Calculated properties

Formula, Space group, Method, Remark, Calculated energy band gap [eV]
trigonal In4TeSe2S, "P3m1, trigonal", DFT (LDA), doubtful: the gap is so narrow that the bands may be crossed or inverted, 0.1